B1 HfN, As incorporated on the N sublattice (As$_{\mathrm{N}}$), site fraction 1/27; r2SCAN meta-GGA (remark: doubtful); substitution energy E$_{sub}$: 5.2 eV
monoclinic ZrTi$_2$SnS$_8$ (P2/m, No. 10), Nb incorporated on the Sn sublattice (Nb$_{\mathrm{Sn}}$), site fraction 1/4; HSE06+D3(BJ) (remark: doubtful: it includes the strain energy of another functional's geometry); substitution energy E$_{sub}$: -1.8 eV
trigonal Zr$_6$CoSi$_2$ (P31m, No. 157), Pt incorporated on the Co sublattice (Pt$_{\mathrm{Co}}$), site fraction 1/6; HSE06 hybrid DFT; substitution energy E$_{sub}$: -2.3 eV
Ti3Sn (Pm-3m, no. 221), potassium dopant on a titanium site, substituted fraction x = 1/24; r2SCAN+SOC; substitution energy E$_{sub}$: 3.7 eV
cubic Nb$_3$Al$_2$C (P4$_1$32, No. 213), Ca incorporated on the Nb sublattice (Ca$_{\mathrm{Nb}}$), site fraction 1/12; DFT (PBEsol); substitution energy E$_{sub}$: 2.5 eV
Nb2Fe (I4/mcm), Mn substituting for Fe, 1 in 8; SevenNet-l3i5 (machine-learned potential); substitution energy E$_{sub}$: 0.1 eV
hexagonal LaZnIn (P6$_3$mc, No. 186), Cd incorporated on the Zn sublattice (Cd$_{\mathrm{Zn}}$), site fraction 1/8; r2SCAN+SOC; substitution energy E$_{sub}$: 0.0 eV
monoclinic WP$_4$ (C2/c, No. 15), Te incorporated on the P sublattice (Te$_{\mathrm{P}}$) (next to 2 P and 2 W), site fraction 1/24; DFT (PBEsol); substitution energy E$_{sub}$: 2.4 eV
tetragonal SrRuIrSi$_2$ (I-4m2, No. 119), Pt incorporated on the Ru sublattice (Pt$_{\mathrm{Ru}}$), site fraction 1/5; HSE06 hybrid DFT; substitution energy E$_{sub}$: -0.5 eV
Ga4SnSb2Se (I-42m), S substituting for Sb, 1 in 8; HSE06 hybrid DFT (remark: doubtful: it includes the strain energy of another functional's geometry); substitution energy E$_{sub}$: 0.3 eV
trigonal Ti$_2$SiMoC$_4$ (P3m1, No. 156), Ge incorporated on the C sublattice (Ge$_{\mathrm{C}}$) (next to 1 Si and 3 Ti), site fraction 1/16; DFT (PBEsol); substitution energy E$_{sub}$: 2.4 eV
monoclinic Ba$_2$Pt$_8$As (Cm, No. 8), K incorporated on the Ba sublattice (K$_{\mathrm{Ba}}$), site fraction 1/6; r2SCAN meta-GGA; substitution energy E$_{sub}$: 2.4 eV